First-principles data

When Mg_In in InP (charge state -1, free-carrier scattering neglected, defect concentration 1 × 10²⁰ cm⁻³) is calculated with HSE06 (partly with r²SCAN force constants) + T-matrix and Boltzmann transport (remark: the same calculation in r2SCAN missed its lab check on dopants that give free carriers; the change in the bonds probably reaches beyond the atoms calculated), the lattice thermal conductivity at 300 K (with only the defect's mass change) is 38.7 W/(m K).

When H_O in β-Ga₂O₃ (threefold-coordinated O site with two tetrahedral Ga neighbors, +1 charge state, free-carrier scattering neglected, defect concentration 1×10²⁰ cm⁻³, directionally averaged) is calculated with r²SCAN + T-matrix and Boltzmann transport (remark: this method missed its lab check on dopants that give free carriers; the defect's scattering is probably a little low), the lattice thermal conductivity at 300 K (with only the defect's force-constant change) is 16.8 W/(m K).